DFT results

tetragonal Al₃LuO₆ (space group #129) was studied in r2SCAN meta-GGA, where its calculated bandgap equals 1.40 eV.